crystal & space group & case & theory & remark & result \\
\hline
Mo2Si3C5 & R3m & -1.5% uniaxial strain along [0001], other dimensions held & vdW-DF3-opt1 & - & near-Fermi-level density of states (DOS, window half-width ≈ 0.2 eV) 0.337 states/eV per atom; strain energy per atom 3.933 meV per atom; uniaxial normal stress (compression negative) -7.126 GPa \\
CsAuAlF6 (cesium gold aluminum fluoride) & C2 & - & DFT (PBEsol) & - & near-Fermi-level density of states (DOS, window half-width ≈ 0.2 eV) 0.608 states/eV per atom \\
YPd5Ga & P4/mmm & on the lattice of YPd5Si & hybrid DFT (HSE06) & - & near-Fermi-level density of states (DOS, window half-width ≈ 0.2 eV) 0.250 states/eV per atom \\
Ba3LaO4 (barium lanthanum oxide) & C2/m & - & vdW-DF2 & - & near-Fermi-level density of states (DOS, window half-width ≈ 0.2 eV) 0.262 states/eV per atom \\
RuIr3 & Cmmm & - & DFT (PBEsol) & - & near-Fermi-level density of states (DOS, window half-width ≈ 0.2 eV) 0.871 states/eV per atom; Fermi-surface average of v_F 6.893 10⁵ m/s; direction-averaged Drude plasma frequency 9.970 eV; product of resistivity and electron mean free path, averaged over directions 3.932 10⁻¹⁶ Ω m² \\
intermetallic W2RuNi & Pmm2 & +2% axial strain in the [001] direction & DFT (r2SCAN) & doubtful: the average over energy may be far from the value at the Fermi level itself, and can even change the other way & near-Fermi-level density of states (DOS, window half-width ≈ 0.2 eV) 0.906 states/eV per atom \\
Ta2AlC MAX phase & - & - & rMS-RPBEl & - & near-Fermi-level density of states (DOS, window half-width ≈ 0.2 eV) 0.339 states/eV per atom \\
TiRh3 & Pm-3m & - & BLYP & - & near-Fermi-level density of states (DOS, window half-width ≈ 0.2 eV) 1.015 states/eV per atom; Fermi-surface average of v_F 3.805 10⁵ m/s \\
intermetallic Sc2ZnIn & Fm-3m & - & DFT (PBEsol) & - & near-Fermi-level density of states (DOS, window half-width ≈ 0.2 eV) 0.791 states/eV per atom; Fermi-surface average of v_F 2.634 10⁵ m/s \\
intermetallic Ti2RuAl3 & P3m1 & - & DFT (r2SCAN) & - & near-Fermi-level density of states (DOS, window half-width ≈ 0.2 eV) 0.869 states/eV per atom; direction-averaged Drude plasma frequency 3.560 eV; unscreened plasma energy in the basal plane 4.157 eV; Drude plasma frequency for light polarized along c 1.862 eV; product of resistivity and electron mean free path, averaged over directions 12.79 10⁻¹⁶ Ω m²; resistivity–mean free path product in the basal plane 10.38 10⁻¹⁶ Ω m² \\
HfZrLiZn & P4mm & - & SCAN+rVV10 & - & near-Fermi-level density of states (DOS, window half-width ≈ 0.2 eV) 0.974 states/eV per atom; Fermi-surface average of v_F 2.457 10⁵ m/s \\
HfTa2TiN2 (hafnium tantalum titanium nitride) & Pm & - & optB88-vdW & - & near-Fermi-level density of states (DOS, window half-width ≈ 0.2 eV) 0.343 states/eV per atom \\
intermetallic RhCu2Ga & P4/mmm & +3% axial strain in the [110] direction & hybrid DFT (HSE06) & - & near-Fermi-level density of states (DOS, window half-width ≈ 0.2 eV) 0.175 states/eV per atom; Fermi-surface average of v_F 8.235 10⁵ m/s; strain energy per atom 8.306 meV per atom; uniaxial normal stress (compression negative) 6.627 GPa \\
intermetallic Y4AgCd & P4/mmm & with the lattice vectors of Y4AgIn & HSE12s+SOC & - & near-Fermi-level density of states (DOS, window half-width ≈ 0.2 eV) 1.286 states/eV per atom \\
L12 Pt3Sn & Pm-3m & -2% biaxial strain in the (001) plane & rev-vdW-DF2 & - & near-Fermi-level density of states (DOS, window half-width ≈ 0.2 eV) 0.303 states/eV per atom; Fermi-surface average of v_F 3.172 10⁵ m/s; strain energy per atom 10.03 meV per atom; half-trace of the in-plane stress tensor (compression negative) -5.126 GPa \\
3R-niobium disulfide & R3m & -0.5% biaxial strain parallel to (0001) & OFR2 & - & near-Fermi-level density of states (DOS, window half-width ≈ 0.2 eV) 0.933 states/eV per atom; Fermi-surface average of v_F 2.176 10⁵ m/s \\
MoMnIrNi & Pmmm & - & DFT (PBEsol) & doubtful & near-Fermi-level density of states (DOS, window half-width ≈ 0.2 eV) 0.719 states/eV per atom; Fermi-surface average of v_F 3.362 10⁵ m/s; spin polarization near the Fermi level 10.24 %; VRH shear modulus G 146.2 GPa; E_VRH 370.4 GPa; highest spin magnetic moment among all atomic sites 2.003 μ_B \\
Ti5Cr & P4/mmm & - & WC & - & near-Fermi-level density of states (DOS, window half-width ≈ 0.2 eV) 1.793 states/eV per atom \\
Ir2CoAl3 & P4/mmm & - & MS0 & - & near-Fermi-level density of states (DOS, window half-width ≈ 0.2 eV) 0.191 states/eV per atom; spin polarization near the Fermi level 35.17 %; highest spin magnetic moment among all atomic sites 0.768 μ_B \\
intermetallic Sc2AlIn & Fm-3m & - & HISS & - & near-Fermi-level density of states (DOS, window half-width ≈ 0.2 eV) 0.395 states/eV per atom; Fermi-surface average of v_F 4.612 10⁵ m/s; VRH shear modulus G 34.22 GPa; E_VRH 89.64 GPa; elastic constant C11 88.72 GPa; elastic constant C12 73.29 GPa \\
intermetallic Ba2Pd3Ga & Pmm2 & - & r2SCAN+SOC & - & near-Fermi-level density of states (DOS, window half-width ≈ 0.2 eV) 0.444 states/eV per atom \\
intermetallic ZrRuGa & Imma & - & DFT (PBEsol) & - & near-Fermi-level density of states (DOS, window half-width ≈ 0.2 eV) 0.993 states/eV per atom; VRH shear modulus G 67.87 GPa; E_VRH 180.9 GPa; direction-averaged Drude plasma frequency 3.732 eV; product of resistivity and electron mean free path, averaged over directions 11.55 10⁻¹⁶ Ω m²; polycrystalline Poisson's ratio ν (Hill average) 0.333 \\
CrB4 & Immm & +1.6% biaxial strain in the (001) plane & r2SCAN+rVV10 & - & near-Fermi-level density of states (DOS, window half-width ≈ 0.2 eV) 0.123 states/eV per atom; strain energy per atom 7.503 meV per atom; half-trace of the in-plane stress tensor (compression negative) 9.880 GPa \\
intermetallic Cu8PdPt & P4/m & - & r2SCAN+SOC & doubtful & near-Fermi-level density of states (DOS, window half-width ≈ 0.2 eV) 0.372 states/eV per atom \\
NiAl4Ge (nickel aluminum germanide) & P4/mmm & - & TM & - & near-Fermi-level density of states (DOS, window half-width ≈ 0.2 eV) 0.319 states/eV per atom \\
intermetallic MnCoNiIn & F-43m & - & DFT-LDA & - & near-Fermi-level density of states (DOS, window half-width ≈ 0.2 eV) 0.688 states/eV per atom; Fermi-surface average of v_F 3.479 10⁵ m/s; spin polarization near the Fermi level -26.11 %; highest spin magnetic moment among all atomic sites 3.098 μ_B \\
MgYCu2Si2 & P-3m1 & - & MS-PBEl & - & near-Fermi-level density of states (DOS, window half-width ≈ 0.2 eV) 0.351 states/eV per atom \\
FeSi-type AuBe & - & - & hybrid DFT (HSE06) & doubtful: the k-mesh, or the interpolation on it, may be too coarse & near-Fermi-level density of states (DOS, window half-width ≈ 0.2 eV) 0.205 states/eV per atom \\
SrPdP & I41md & -1% uniaxial strain along [100] & DFT (PBEsol) & - & near-Fermi-level density of states (DOS, window half-width ≈ 0.2 eV) 0.421 states/eV per atom; strain energy per atom 0.626 meV per atom; uniaxial normal stress (compression negative) -0.942 GPa \\
intermetallic TaTiCrRu & P4mm & - & DFT (PBEsol) & - & near-Fermi-level density of states (DOS, window half-width ≈ 0.2 eV) 0.749 states/eV per atom; Fermi-surface average of v_F 3.681 10⁵ m/s; spin polarization near the Fermi level 3.87 %; VRH shear modulus G 94.54 GPa; E_VRH 249.3 GPa; elastic constant C11 394.8 GPa \\
intermetallic MoPt2Au2 & P-3m1 & +1% axial strain in the [1-100] direction & optB86b-vdW & - & near-Fermi-level density of states (DOS, window half-width ≈ 0.2 eV) 0.875 states/eV per atom \\
In3NbTe2 (indium niobium telluride) & I4/mmm & - & DFT (PBEsol) & - & near-Fermi-level density of states (DOS, window half-width ≈ 0.2 eV) 0.936 states/eV per atom \\